We ran r²SCAN on an O atom (bonded to 1 In, 1 Ga and 2 Zn at 1.93 to 2.17 Å) in low-density amorphous InGaZnO<sub>4</sub> (4.75 g/cm³) (defect-free, quenched sample 7) (remark: such values missed their lab check; a learned potential made the glass) and found that its ¹⁷O quadrupole coupling constant (C_Q) is 2.63 MHz and its η<sub>Q</sub> is 0.59.